DFT results

| Crystal | Space group | System | Functional | Remark | Result |
|---|---|---|---|---|---|
| Zr6AuBi | Pm-3 | (110) surface, ending in half a plane of AuBi over 2 Zr | DFT-r2SCAN | - | mean surface energy γ 1.69 J/m²; half the trace of the mean surface stress tensor (tensile positive) 1.7 N/m |
| C15 lanthanum dialuminide | - | dilute Nb impurity | DFT-r2SCAN | it replaces Al; with a chemical potential of -0.69 eV for the replaced atom | dissolution energy from the elemental solute 0.62 eV |
| WO(P2O7) | C2/m | interstitial H, in the growth that favours it most | r2SCAN+rVV10 with HSE06 band edges | further charges may be stable | charge-state +1 formation energy (EF at the VB maximum) -2.14 eV; charge-state 0 formation energy (EF at the VB maximum) 0.46 eV |
| rutile germanium dioxide | - | N-vacancy pair (N_{O}–Vac_{O}) | DFT-HSE06 | N_O–v_O(+4) may not be converged | metastable charge-state transition level (3+/4+) referenced to the VBM 0.28 eV; metastable charge-state transition level (3+/4+) under the CBM 3.45 eV |